Simulation summary

Na4WO5 (P-1, No. 2) by r²SCAN+U -> compression modulus 70 GPa
Mn2Pd5Sn (Pbam, No. 55) by r²SCAN -> theoretical density 10.14 g/cm3, energy relative to competing phases 3 meV/atom, cohesive energy Ec 4.30 eV atom⁻¹, density of states at the Fermi energy 0.20 per eV per atom
La2ThGeNb2O12 (C2/c, No. 15) by r²SCAN -> shear modulus 49 GPa, E 133 GPa
Li4Au2Te3 (P-3m1, No. 164) by r²SCAN+D4 -> average volume per atom 23 Å3/atom
AgTe3(02-21) surface (R-3m, No. 166) by r²SCAN -> work function φ 4.9 eV
In2Ga2Te3 (R-3m, No. 166) by rev-vdW-DF2 -> average volume per atom 28 Å3/atom
MgHg2 (I4/mmm, No. 139) by r²SCAN -> calculated E_gap 0.0 eV; vs measured: band gap = 0 eV (tI6 (MoSi2), a metal, no gap)
V2Mo2O11 (R-3m, No. 166) by r²SCAN+rVV10 -> compression modulus 67 GPa
SrBi2O4 (C2/m, No. 12) by HSE06+D3 -> net magnetization 0.0 μB/atom
PON (P212121) by r²SCAN -> average volume per atom 13 Å3/atom
Ni3PtZn4 (P4/mmm, No. 123), spin-orbit: if heavy by Ziman's formula (on r²SCAN's electron-phonon coupling, with PBEsol's spin-orbit correction) -> phonon-limited TCR at 300 K (r2SCAN, including any SOC correction) 0.358 % per K
BiCuO2 (P21/c, No. 14), nonmagnetic calculation by r²SCAN+U -> average volume per atom 16 Å3/atom
orthorhombic NiGe(011) surface, nonmagnetic calculation by r²SCAN -> specific surface energy 1.3 J/m²
Y2BeO4 (Pnma) by r²SCAN -> electronic dielectric constant 3.52, lowest Γ-point optical vibrational wavenumber 75 cm^-1, highest Γ-point phonon frequency including LO–TO splitting 1091 cm^-1, average frequency of the IR-active modes 215 cm^-1
KBa3Hf2Nb2O12 (P4/mmm, No. 123) by r²SCAN+rVV10 (remark: the magnetic order is undecided) -> net magnetization 0.0 μB/atom
HfBeBC (P-3m1, No. 164) by r²SCAN -> compression modulus 233 GPa